DFT results

| Crystal | Case | Theory | Remark | Result |
|---|---|---|---|---|
| polar orthorhombic (Pca21) Hf0.5Zr0.5O2 with Ge on 3.12% of the cation sites and uncompensated vacancies on 3.12% of the O sites | stress-free, one quasi-random Zr16Hf15GeO62 cell, uniform polarization reversal with the polar and spacer layers swapping roles | LDA | not checked against measurements | E_reversed − E_initial (dopants fixed in place) -0.5 meV per formula unit; spontaneous polarization Ps (half the switched charge along c) 53.0 μC/cm² |
| polar Pca2₁ phase of ZrO2 with 6.25 cat.% Ga and 6.25 cat.% Nb | stress-free, one quasi-random Zr28Ga2Nb2O64 cell, uniform polarization reversal with the polar and spacer layers swapping roles | r²SCAN | not checked against measurements | E_reversed − E_initial (dopants fixed in place) 8.2 meV per formula unit; spontaneous polarization Ps (half the switched charge along c) 44.8 μC/cm² |
| Pca2_1 HfO2:Sn with 6.25% Sn on the cation sublattice and 3.12% uncompensated O vacancies on the O sublattice | stress-free, one quasi-random Hf30Sn2O62 cell, uniform polarization reversal with the polar and spacer layers swapping roles | LDA | not checked against measurements | E_reversed − E_initial (dopants fixed in place) 45.2 meV per formula unit; spontaneous polarization Ps (half the switched charge along c) 52.3 μC/cm² |
| polar orthorhombic (Pca21) ZrO2 with Ti on 6.25% of the cation sites | stress-free, one quasi-random Zr30Ti2O64 cell, uniform polarization reversal with the polar and spacer layers swapping roles | r²SCAN | not checked against measurements | E_reversed − E_initial (dopants fixed in place) 0.0 meV per formula unit; spontaneous polarization Ps (half the switched charge along c) 48.9 μC/cm² |
| silicon-doped Hf0.5Zr0.5O2 in the polar Pca2_1 phase, Si on 6.25% of cation sites | (111) film at -1% biaxial strain, one quasi-random Hf15Zr15Si2O64 cell, uniform polarization reversal with the polar and spacer layers swapping roles | r²SCAN+rVV10 | not checked against measurements | E_reversed − E_initial (dopants fixed in place) -0.7 meV per formula unit; spontaneous polarization Ps (half the switched charge along c) 41.7 μC/cm²; Ps along the film normal 24.7 μC/cm² |
| polar orthorhombic (Pca21) HfO2 with Si on 6.25% of the cation sites, with the dopants filling adjacent cation planes in turn, normal to the polar phase's c axis | stress-free, Hf30Si2O64 cell, uniform polarization reversal with the polar and spacer layers swapping roles | GGA-PBEsol | not checked against measurements | E_reversed − E_initial (dopants fixed in place) -14.0 meV per formula unit; spontaneous polarization Ps (half the switched charge along c) 46.4 μC/cm² |
| HfO2 in the polar orthorhombic Pca2_1 structure with Y replacing 6.25% of the cations and O vacancies on 1.56% (compensating) and 3.12% (uncompensated) of the O sites | stress-free, one quasi-random Hf30Y2O61 cell, uniform polarization reversal with the polar and spacer layers swapping roles | LDA | not checked against measurements; an electronic state is unsure | E_reversed − E_initial (dopants fixed in place) 16.3 meV per formula unit |
| w-AlN:Sc with Sc at 41.7% of cation sites | stress-free, one quasi-random Al28Sc20N48 cell, uniform polarization reversal through the layered hexagonal structure | r²SCAN | not checked against measurements | E_reversed − E_initial (dopants fixed in place) -2.5 meV per formula unit |
| vacancy-compensated B-doped Pca2₁ HfO2, B on 6.25% of cation sites and vacancies on 1.56% of O sites | stress-free, one quasi-random Hf30B2O63 cell, uniform polarization reversal with the polar and spacer layers swapping roles | r²SCAN+rVV10 | not checked against measurements | E_reversed − E_initial (dopants fixed in place) 79.9 meV per formula unit; spontaneous polarization Ps (half the switched charge along c) 40.8 μC/cm² |
| polar Pca2₁ phase of ZrO2 with 3.12 cat.% Y and 3.12 cat.% Nb | stress-free, one quasi-random Zr30YNbO64 cell, uniform polarization reversal with the polar and spacer layers swapping roles | GGA-PBEsol | not checked against measurements | E_reversed − E_initial (dopants fixed in place) 0.1 meV per formula unit; spontaneous polarization Ps (half the switched charge along c) 54.1 μC/cm² |
| polar orthorhombic (Pca21) HfO2 with Al on 12.5% of the cation sites and compensating vacancies on 3.12% of the O sites, with the dopants filling adjacent cation planes in turn, normal to the polar phase's b axis | stress-free, Hf28Al4O62 cell, uniform polarization reversal with the polar and spacer layers swapping roles | GGA-PBEsol | not checked against measurements; includes an atom's hop to another site | E_reversed − E_initial (dopants fixed in place) -0.1 meV per formula unit; spontaneous polarization Ps (half the switched charge along c) 52.8 μC/cm² |
| vacancy-compensated Sc-doped Pca2₁ Hf0.5Zr0.5O2, Sc on 6.25% of cation sites and vacancies on 1.56% of O sites | (001) film at +2% biaxial strain, one quasi-random Hf15Zr15Sc2O63 cell, uniform polarization reversal through the tetragonal structure | GGA-PBEsol | not checked against measurements; the tetragonal structure is distorted | E_reversed − E_initial (dopants fixed in place) 6.2 meV per formula unit; spontaneous polarization Ps (half the switched charge along c) 43.9 μC/cm² |
| polar o-HfO2 co-doped with cation-site Y (3.12%) and anion-site F (1.56%) | stress-free, one quasi-random Hf31YO63F cell, uniform polarization reversal with the polar and spacer layers swapping roles | r²SCAN+rVV10 | not checked against measurements | E_reversed − E_initial (dopants fixed in place) 16.0 meV per formula unit; spontaneous polarization Ps (half the switched charge along c) 52.6 μC/cm² |
| polar orthorhombic (Pca21) Hf0.5Zr0.5O2 with Ti on 6.25% of the cation sites | (001) film at +3% biaxial strain, one quasi-random Hf15Zr15Ti2O64 cell, uniform polarization reversal through the tetragonal structure | GGA-PBEsol | not checked against measurements; the tetragonal structure is no minimum here, so the path may pass by others | E_reversed − E_initial (dopants fixed in place) 2.6 meV per formula unit; spontaneous polarization Ps (half the switched charge along c) 38.1 μC/cm² |
| substoichiometric polar Pca2_1 ZrO2 with uncompensated oxygen vacancies occupying 4.69% of the O sublattice | stress-free, Zr32O61 cell, uniform polarization reversal with the polar and spacer layers swapping roles | GGA-PBEsol | not checked against measurements; an electronic state is unsure | E_reversed − E_initial (dopants fixed in place) 21.4 meV per formula unit |
| La–Al co-doped polar o-phase Hf0.5Zr0.5O2 (Pca2_1) with La on 3.12% and Al on 3.12% of cation sites, compensated by vacancies on 1.56% of O sites | stress-free, one quasi-random Hf15Zr15LaAlO63 cell, uniform polarization reversal with the polar and spacer layers swapping roles | LDA | not checked against measurements | E_reversed − E_initial (dopants fixed in place) 19.1 meV per formula unit; spontaneous polarization Ps (half the switched charge along c) 50.3 μC/cm² |